Simulation summary

- CrCo15Ba16O48 [P-1]: r2SCAN+U bulk modulus K 92 GPa
- VTi5C4 [C2/m]: r2SCAN meta-GGA cell volume per atom 11.7 A^3/atom
- Cu2ZnSiSe2S2 [Pc]: HSE06 hybrid DFT cell volume per atom 19.9 A^3/atom
- Hf12ZnCa7O32 [Cm]: r2SCAN meta-GGA modulus of rigidity 47 GPa, modulus of elasticity in tension 123 GPa